rev-vdW-DF2 predicts that Mo in place of one Si atom 5.1 Å below the Si/Ti-terminated Ti5Si3(0001) surface has a height h of Mo above the top atoms of the bare surface of -5.09 Å, an off-center displacement of Mo of 0.25 Å, a d_min(Mo–Ti) of 2.56 Å, a d_min(Mo–Si) of 2.77 Å, a Mo Bader charge of -1.31 e and a maximum atomic displacement d_max in the host of 0.19 Å.

rev-vdW-DF2 gives Mo_Si in C54-TiSi₂(131) (Si/Ti termination, site depth 4.6 Å) (c > b > a cell setting) a height h of Mo above the top atoms of the bare surface of -4.82 Å, an off-center displacement of Mo of 0.25 Å, a d_min(Mo–Ti) of 2.54 Å, a d_min(Mo–Si) of 2.61 Å, a Mo Bader charge of -0.19 e and a maximum atomic displacement d_max in the host of 0.13 Å.